DFT results

HfSn2GeSi2N8 [No. 8], +1.6% uniaxial strain along [001] | DFT-PBEsol | E(ε) − E(0) 2.800 meV atom⁻¹ | uniaxial normal stress (compression negative) 5.049 GPa
TiHf2Se4Te2 [No. 156], +1.6% biaxial strain in the (0001) plane | PBE+D3(BJ) | E(ε) − E(0) 3.817 meV atom⁻¹ | ⟨σ_∥⟩ (tension positive) 1.610 GPa
Sn2Si7C [No. 1], -1.2% biaxial strain in the (001) plane | SevenNet-l3i5 (machine-learned potential) (remark: doubtful: it relaxed to a cell whose proportions differ from the given one's by over 8%) | E(ε) − E(0) 1.968 meV atom⁻¹ | ⟨σ_∥⟩ (tension positive) -1.290 GPa
Ge2Sn [No. 156], -2.25% biaxial strain in the (0001) plane, other dimensions held | GFN1-xTB (tight binding) | E(ε) − E(0) 12.46 meV atom⁻¹ | ⟨σ_∥⟩ (tension positive) -3.328 GPa
zirconium titanate [No. 12], +1.6% uniaxial strain along [010] | MACE-MPA-0+D3(BJ) (machine-learned potential) | E(ε) − E(0) 2.002 meV atom⁻¹ | uniaxial normal stress (compression negative) 2.958 GPa
TlScS2 [No. 194], -2% biaxial strain in the (10-10) plane | PET-OMAD-S (machine-learned potential) | E(ε) − E(0) 6.454 meV atom⁻¹ | ⟨σ_∥⟩ (tension positive) -2.367 GPa
hafnium titanate [No. 12], -2.4% biaxial strain in the (001) plane | DFT-PBEsol (remark: doubtful) | E(ε) − E(0) 12.96 meV atom⁻¹
C, sheet, -1.5% biaxial strain in its plane | DFT-PBE | E(ε) − E(0) 15.65 meV atom⁻¹ | mean in-plane stress (σ_xx + σ_yy)/2 (negative in compression) -6.443 N/m
GaInPAs [No. 115], -3.6% biaxial strain in the (110) plane | DFT-PBEsol | E(ε) − E(0) 21.57 meV atom⁻¹ | ⟨σ_∥⟩ (tension positive) -4.109 GPa
sodium ferrite [No. 12], -1% biaxial strain in the (001) plane | CHGNet 0.3.0+D3(BJ) (machine-learned potential) (remark: doubtful) | E(ε) − E(0) 1.462 meV atom⁻¹ | ⟨σ_∥⟩ (tension positive) -2.175 GPa
Cd2SrAs2 [No. 164], +2% uniaxial strain along [1-100] | PET-MAD-S 1.6 (machine-learned potential) | E(ε) − E(0) 2.546 meV atom⁻¹ | uniaxial normal stress (compression negative) 1.579 GPa
Sc2InAlN4 [P4/mmm], -1.5% uniaxial strain along [001], other dimensions held | PET-OMAD-S (machine-learned potential) | E(ε) − E(0) 2.717 meV atom⁻¹ | uniaxial normal stress (compression negative) -5.504 GPa
ZnCdSSe [No. 25], +1.6% biaxial strain in the (001) plane | SevenNet-0 (machine-learned potential) | E(ε) − E(0) 1.919 meV atom⁻¹ | ⟨σ_∥⟩ (tension positive) 0.766 GPa
ZnCd3S2Se2 [No. 6], +1.5% uniaxial strain along [010] | Stillinger-Weber (force field) | E(ε) − E(0) 1.618 meV atom⁻¹ | uniaxial normal stress (compression negative) 1.406 GPa
GeSi2O6 [No. 21], +0.8% biaxial strain in the (001) plane | DFT-PBE (remark: doubtful: it includes the strain energy of another functional's geometry) | E(ε) − E(0) -1.645 meV atom⁻¹
BiSbTe3, sheet, +3% biaxial strain in its plane | SevenNet-0 (machine-learned potential) | E(ε) − E(0) 7.204 meV atom⁻¹ | mean in-plane stress (σ_xx + σ_yy)/2 (negative in compression) 1.090 N/m
Ga2InScO6 [No. 8], -1% biaxial strain in the (001) plane | DFT-PBE | E(ε) − E(0) 1.785 meV atom⁻¹ | ⟨σ_∥⟩ (tension positive) -2.020 GPa
SrCeO3 [P3m1], +1.6% biaxial strain in the (0001) plane | DFT-PBE | E(ε) − E(0) 5.067 meV atom⁻¹ | ⟨σ_∥⟩ (tension positive) 3.333 GPa
PbSnSi6 [No. 160], -1.5% biaxial strain in the (0001) plane, other dimensions held | PET-MAD-S 1.6 (machine-learned potential) | E(ε) − E(0) 6.041 meV atom⁻¹ | ⟨σ_∥⟩ (tension positive) -2.758 GPa
CuNiCo [No. 156], +1.5% biaxial strain in the (10-10) plane | PET-OMat-S (machine-learned potential) | E(ε) − E(0) 4.519 meV atom⁻¹ | ⟨σ_∥⟩ (tension positive) 4.226 GPa
Zn2Mg2STe3 [No. 6], +0.8% biaxial strain in the (001) plane | PET-OMAD-S (machine-learned potential) | E(ε) − E(0) 0.896 meV atom⁻¹ | ⟨σ_∥⟩ (tension positive) 0.622 GPa
Mo2Se3Te [No. 156], -0.75% uniaxial strain along [0001] | DFT (LDA) | E(ε) − E(0) 0.241 meV atom⁻¹ | uniaxial normal stress (compression negative) -0.510 GPa
cubic aluminum phosphide, +1.5% biaxial strain in the (001) plane | GFN1-xTB (tight binding) | E(ε) − E(0) 2.896 meV atom⁻¹ | ⟨σ_∥⟩ (tension positive) 1.396 GPa
zinc phosphide [No. 206], +3% biaxial strain in the (001) plane | PET-MAD-S 1.6+D3(BJ) (machine-learned potential) | E(ε) − E(0) 10.66 meV atom⁻¹ | ⟨σ_∥⟩ (tension positive) 3.160 GPa
AlBN2 [No. 156], -4.5% biaxial strain in the (0001) plane, other dimensions held | DFT-PBE | E(ε) − E(0) 70.78 meV atom⁻¹ | ⟨σ_∥⟩ (tension positive) -33.13 GPa
gallium(II) sulfide, sheet, -1.5% biaxial strain in its plane | DFT-PBEsol | E(ε) − E(0) 4.341 meV atom⁻¹ | mean in-plane stress (σ_xx + σ_yy)/2 (negative in compression) -1.714 N/m
NiPtGeSi [No. 4], +1% biaxial strain in the (100) plane | WC (remark: doubtful: it includes the strain energy of another functional's geometry) | E(ε) − E(0) 0.047 meV atom⁻¹
Zn5S2Se3 [No. 119], +1.5% biaxial strain in the (100) plane | PET-OMAD-S (machine-learned potential) | E(ε) − E(0) 3.714 meV atom⁻¹ | ⟨σ_∥⟩ (tension positive) 1.863 GPa
TiHfMgO5 [No. 38], -3% biaxial strain in the (100) plane | DFT-PBEsol | E(ε) − E(0) 25.90 meV atom⁻¹ | ⟨σ_∥⟩ (tension positive) -11.66 GPa
B1 silver chloride, +4.5% shear strain between [001] and [110] | DFT-PBE | E(ε) − E(0) 0.910 meV atom⁻¹ | τ 0.282 GPa
Sn2Ni3Sb2 [No. 12], -3% uniaxial strain along [001] | MACE-MPA-0 (machine-learned potential) | E(ε) − E(0) 4.965 meV atom⁻¹ | uniaxial normal stress (compression negative) -2.911 GPa
Sn2SiGeO8 [Pmmm], -0.5% biaxial strain in the (001) plane | rigid-ion Morse (force field) | E(ε) − E(0) 0.957 meV atom⁻¹ | ⟨σ_∥⟩ (tension positive) -2.971 GPa